Within PBEsol on HSE06 geometries, the N$_\text{O}$-C$_\text{O}$ complex in monoclinic HfO$_2$ in P2$_1$/c (charge 0, spin 1/2, on the O site with 4 Hf at a mean 2.20 Å and the O site with 3 Hf at a mean 2.08 Å, about C1 symmetry, nucleus: Hf with 6 O at 2.07 to 2.19 Å and 1 N at 2.35 Å, 2.99 Å from the atom with the most spin) (remark: this charge is never the stable one; the isotropic part lacks core polarization) is found to have a Hf-177 isotropic HFCC of 41.6 MHz and a ¹⁷⁷Hf anisotropic hyperfine parameter b (A∥ = a + 2b) of 3.67 MHz.